Calculated properties

r²SCAN predicts that Sc2In4AlGaN8 (Amm2, orthorhombic) (remark: doubtful: it includes the strain energy of another functional's geometry) has a ΔE_mix vs. Cmmm ScIn2GaN4 and Cmmm ScIn2AlN4 of -3.276 meV per atom.